face-centered cubic gold(111) surface, 12.0 Å film; EAM (force field); specific surface energy 0.8 J m⁻² [measured: Au (fcc, Fm-3m): mean surface energy = 1.4 J/m²]
Cd2TeS [P-4m2], neutral S interstitial, 32-atom cell; PBEsol; largest displacement magnitude among host-lattice atoms 1.088 Å
monoclinic Mg2ClBr3 [P2/m, #10], freestanding sheet, 2 layers; PBE+D3(BJ); electron affinity χ 2.5 eV
tetragonal Mo5As4 [I4/m, #87], neutral As vacancy (VAs), 27-atom cell, Mo-rich; LDA (remark: doubtful: it includes the strain energy of another functional's geometry); formation energy E_f 2.9 eV